DFT results

Calculations on an As dangling bond (backed by one Al, one Ga and one In) near the interface of Al2O3 on As-terminated In0.5Ga0.5As(001) (1.1 Å into the In0.5Ga0.5As from interface 1, the upper As-terminated (001) face of In0.5Ga0.5As against Al2O3, total charge 0, reaction: As-H + H2O → As-OH + H2) with DFT-HSE06 (remark: one path at one site in one model; an end point may not be fully relaxed; may include a change elsewhere in the stack; the path dips below its end; not checked against measurements) yield a product-state energy referenced to the isolated neutral passivated defect and gaseous H2O of 1.49 eV. With DFT-r2SCAN, we obtain for three-coordinated Si defect (2 × Si, 1 × O neighbors) near the interface of Si(001) with HfO2 (0.4 Å into the Si from interface 1, the upper (001) face of Si against HfO2, total charge 0, reaction: Si-H + H2O → Si-OH + H2) (remark: one path at one site in one model; not checked against measurements) a product-state energy referenced to the isolated neutral passivated defect and gaseous H2O of -0.76 eV.